First-principles data

CuGaSe2 doped to 10^20.2 cm⁻³ with zinc and prepared at a growth temperature of 375 °C, a copper share of 1 and an anion share of 1 by our DFT code (r2SCAN) → acceptor level 0.0408 eV
Ga2O3 containing 10^15 Mg atoms/cm³, grown at 800 °C and anion richness 1 (0 = anion-poor, 1 = anion-rich) by HSE with 33% exact exchange → acceptor level 1.25 eV
Al/Bi co-doped GeO2 (Al: 10^16.3 cm⁻³, Bi: 10^16 cm⁻³, growth temperature: 600 °C, anion share: 1) by VASP (PBEsol) → acceptor level 0.112 eV
GaN containing 10^15.8 Mg atoms/cm³, grown at 1400 °C and anion richness 0.9 (0 = anion-poor, 1 = anion-rich) by VASP (PBEsol with hybrid band edges) → acceptor level 0.529 eV
Na/O-codoped CdTe (25% MgTe, N_Na = 10^16.7 cm⁻³, N_O = 10^17.4 cm⁻³, T_growth = 700 °C, anion share = 0) by VASP (PBEsol) → acceptor level 0.0892 eV
MoS2 containing 10^19.8 Nb atoms/cm³, grown at 1100 °C and anion richness 0.76 (0 = anion-poor, 1 = anion-rich) by HSE06 with charged-cell correction → acceptor level 0.167 eV
SnS, doped with 10^18 cm⁻³ Na, grown at 685 °C with anion share 1 and 10^−2.5 bar of hydrogen, annealed at 275 °C by HSE (33% exact exchange) (remark: hydrogen from H2 or its compound with the anion, whichever gives it the lower chemical potential) → acceptor level 0.00140 eV
Cu2O containing 10^15.1 K atoms/cm³, grown at 700 °C and anion richness 1 (0 = anion-poor, 1 = anion-rich) by VASP (PBEsol) → acceptor level 0.145 eV
AlN, doped with 10^19 cm⁻³ Mg, grown at 700 °C with anion share 1 by VASP (PBEsol) → acceptor level 0.253 eV
germanium containing 10^20 gallium atoms per cm³ and grown at 900 °C by HSE (25% exact exchange in Si, 33% in Ge) → acceptor level 0.00983 eV
lithium-doped ZnO with a dopant concentration of 10^15 cm⁻³, grown at 700 °C with anion share 0.8 and a hydrogen partial pressure of 10^0 bar by VASP (PBEsol) (remark: hydrogen from H2 or its compound with the anion, whichever gives it the lower chemical potential) → acceptor level 0.234 eV
MoTe2, doped with 10^20.46 cm⁻³ Nb, grown at 800 °C with anion share 0.4 by HSE06 with charged-cell correction → acceptor level 0.108 eV
CuI containing 10^15 Zn atoms/cm³, grown at 200 °C and anion richness 0.85 (0 = anion-poor, 1 = anion-rich) by HSE (33% exact exchange) with PBEsol spin-orbit shift → acceptor level 0.150 eV
CuGaS2 doped to 10^20 cm⁻³ with zinc and prepared at a growth temperature of 950 °C, a copper share of 1 and an anion share of 1 by HSE (33% exact exchange) → acceptor level 0.0851 eV
GaAs containing 10^19.4 Zn atoms/cm³, grown at 1000 °C and anion richness 0.5 (0 = anion-poor, 1 = anion-rich) by HSE (33% exact exchange) with charged-cell correction → acceptor level 0.0236 eV
GaSb containing 10^18.83 Be atoms/cm³, grown at 400 °C and anion richness 0.7 (0 = anion-poor, 1 = anion-rich) by HSE (33% exact exchange) with Kumagai-Oba correction → acceptor level 0.0107 eV
zinc-doped GaAs containing 5 mol% GaP, with a dopant concentration of 10^16 cm⁻³, after growth in 10^−2 bar of hydrogen at 700 °C and anion share 0.89 followed by annealing at 500 °C by HSE (33% exact exchange) with charged-cell correction → acceptor level 0.0248 eV
Si, doped with 10^19.8 cm⁻³ Ga, grown at 1100 °C by HSE (25% exact exchange in Si, 33% in Ge) → acceptor level 0.0513 eV
ZnTe, doped with 10^18.85 cm⁻³ P, grown at 1000 °C with anion share 0.7 by HSE (33% exact exchange) with PBEsol spin-orbit shift → acceptor level 0.0447 eV
WSe2 grown in a hydrogen ambient (10^−3.5 bar, 1100 °C, anion share 0.3) with Nb at a doping level of 10^20.6 cm⁻³ and given a post-growth anneal at 425 °C by HSE06 with PBEsol spin-orbit shift → acceptor level 0.139 eV
lithium-doped ZnTe containing 20 mol% CdTe, with a dopant concentration of 10^18.9 cm⁻³, grown at 950 °C and anion share 1 by HSE (33% exact exchange) with PBEsol spin-orbit shift → acceptor level 0.0457 eV
BAs with 35% BP, doped with 10^20.4 cm⁻³ Be, grown at 900 °C with anion share 0.6 by our DFT code (r2SCAN) → acceptor level 0.0556 eV
WS2 containing 10^19.87 Nb atoms/cm³, grown at 900 °C and anion richness 1 (0 = anion-poor, 1 = anion-rich) by HSE06 with charged-cell correction → acceptor level 0.177 eV
aluminum-doped 4H-SiC with a doping concentration of 10^20.45 cm⁻³, grown at 2200 °C and anion share 1 by HSE06 with charged-cell correction → acceptor level 0.213 eV
InP containing 10^17.8 Mg atoms/cm³, grown at 950 °C and anion richness 0.7 (0 = anion-poor, 1 = anion-rich) by HSE (33% exact exchange) defect calculations → acceptor level 0.0331 eV
lithium-doped CuI containing 13 mol% CuBr, with a dopant concentration of 10^15 cm⁻³, grown at 350 °C and anion share 0.66 by HSE (33% exact exchange) with PBEsol spin-orbit and vibrational edge shifts → acceptor level 0.161 eV
CuInS2 doped with magnesium (10^19 atoms/cm³) and chlorine (10^18.8 atoms/cm³) at a growth temperature of 400 °C, an anion share of 0.4 and a copper share of 0.1 by VASP (PBEsol with hybrid band edges) → acceptor level 0.0826 eV, log10 of the compensating charge per cm³ 18.49, supersaturation 0.429 eV
GaP containing 10^16.8 Mg atoms/cm³, grown at 850 °C and anion richness 0.8 (0 = anion-poor, 1 = anion-rich) by HSE (33% exact exchange) with charged-cell correction → acceptor level 0.0392 eV
BAs, doped with 10^18 cm⁻³ Be, grown at 900 °C with anion share 1 by HSE (25% exact exchange, 33% in cubic BN) → acceptor level 0.0488 eV
GaSb, doped with 10^18.1 cm⁻³ Si, grown at 520 °C with anion share 0.5 by HSE (33% exact exchange) with PBEsol spin-orbit shift → acceptor level 0.0103 eV
Zn/Te co-doped GaSb (Zn: 10^20.7 cm⁻³, Te: 10^20 cm⁻³, growth temperature: 700 °C, anion share: 0.85) by our DFT code (r2SCAN) → acceptor level 0.0106 eV, log10 of the solubility per cm³ 20.87
magnesium-doped AlN containing 50 mol% GaN, with a dopant concentration of 10^15 cm⁻³, after growth in 10^0 bar of hydrogen at 1400 °C and anion share 1 followed by annealing at 900 °C by VASP (PBEsol with hybrid band edges) (remark: hydrogen from H2 or its compound with the anion, whichever gives it the lower chemical potential) → acceptor level 0.874 eV